First-principles data

| crystal | symmetry | system | theory | remark | result |
|---|---|---|---|---|---|
| carbon | Fd-3m, cubic | S–Si complex (S_C–Si_C), charge -1, spin 1/2, about Cs symmetry, nucleus: C with 4 C at 1.53 to 1.59 Å, 4.55 Å from the atom with the most spin | DD-PBE0 on HSE06 geometries | - | A_iso(¹³C) 55.7 MHz; axial component b of the carbon-13 hyperfine tensor (A∥ = a + 2b) -0.31 MHz; atomic spin population (Voronoi partitioning) 0.017 electrons |
| 4H-silicon carbide | - | Sc substituting for Si complexed with vanadium substituting for Si, 4H polytype, charge -1, spin 1/2, on the quasi-cubic site of Si and the quasi-cubic site of Si, about C1 symmetry, nucleus: C with 2 Si at 1.82 to 1.83 Å, 1 V at 1.88 Å and 1 Sc at 2.12 Å, 1.88 Å from the atom with the most spin | r2SCAN on HSE06 geometries | in a test radical the isotropic part was over 25% off the all-electron value | A_iso(¹³C) -23.2 MHz; axial component b of the carbon-13 hyperfine tensor (A∥ = a + 2b) -4.71 MHz |